DFT results

Au<sub>4</sub>Si (I-42m, #121), uniaxially strained by -4.5% along [110], zero transverse strain / HSE / calculated band gap: 0.0 eV
Fr<sub>2</sub>Rb<sub>4</sub>I<sub>5</sub>Br (C2/m, #12) / r²SCAN / volume: 53 Å³/atom
LaNiIn<sub>2</sub>Si (Imm2, #44) / HISS / calculated band gap: 0.0 eV
Ga<sub>2</sub>Al<sub>2</sub>N<sub>3</sub>P (Cmm2, #35), +1.5% biaxial strain parallel to (001), zero out-of-plane strain / TPSSh / calculated band gap: 0.7 eV